- Cu3As (P63cm), (10-10) surface: r²SCAN (remark: perhaps lowered by a distortion) surface energy 0.69 J/m2
- (1 0 -1) monoclinic ScZr5N6 surface (C2/m, #12): r²SCAN surface energy 1.59 J/m2